Computed values

Formula; Symmetry; Case; Method; Longest O bond length in the first coordination shell [Å]; Mean strain normal to the load axis [%]
LiMgFeO3; Imm2; -1.5% uniaxial strain along [001]; r2SCAN; 2.190; 0.254